DFT results

Within GGA-PBEsol, Ti₂WC₂Si (P6₃mc) is found to have a frequency of the lowest Γ-point optical mode (negative values denote imaginary frequencies) of 69.91 1/cm, a basal-plane resistivity due to electron-phonon scattering at 300 K of 23.31 μΩ·cm, a ρph(300 K) along c of 37.80 μΩ·cm, an electron-phonon coupling strength λ of 0.444 and an electronic mean free path at T = 300 K of 7.685 nm.
YPt3P (P4mm) was studied in r²SCAN, where its frequency of the lowest Γ-point optical mode (negative values denote imaginary frequencies) equals 73.58 1/cm.
YRu₂P₂ (I4/mmm) (under +1.12% shear between [100] and [001]) was studied in GGA-PBEsol, where its frequency of the lowest Γ-point optical mode (negative values denote imaginary frequencies) equals 114.6 1/cm.
MgGd₃O (Pm-3m) was studied in r²SCAN (remark: not the ground state), where its frequency of the lowest Γ-point optical mode (negative values denote imaginary frequencies) equals 88.84 1/cm.
Rb₂AuCl (Cmcm) (+1.2% uniaxial deformation along [010]) was studied in r²SCAN, where its frequency of the lowest Γ-point optical mode (negative values denote imaginary frequencies) equals 23.69 1/cm.
Within GGA-PBEsol, In₂Al₂PAs₃ (P-4m2) (-1% biaxial strain parallel to (110)) is found to have a frequency of the lowest Γ-point optical mode (negative values denote imaginary frequencies) of 54.50 1/cm.
Within GGA-PBEsol, VSi (P2₁3) is found to have a frequency of the lowest Γ-point optical mode (negative values denote imaginary frequencies) of 167.9 1/cm.
Within GGA-PBEsol, NiSn₄ (I4/mmm) is found to have a frequency of the lowest Γ-point optical mode (negative values denote imaginary frequencies) of 30.04 1/cm.